Calculated properties

Al3As2Sb (I-4m2) by PBE+D3 → hole mass (harmonic mean over directions) 0.204 m_e